Calculated properties

r²SCAN+rVV10 gives a surface O atom (bonded to 3 Mg, and to Ti of the adsorbate; 0.1 Å above the adsorbate-free surface's top heavy atom) beside the adsorbed product of the step O-H* + TiCl4 → O-TiCl3* + HCl on hydroxylated MgO(111), with 13.1 bridging OH per nm² (coverage 1.09 per nm²) (remark: the product may have lower forms) a shortest O–Mg bond length of 2.07 Å, a max. O-Mg bond distance of 2.19 Å and an interatomic distance of the O-Ti bond (substrate to adsorbate) of 1.77 Å.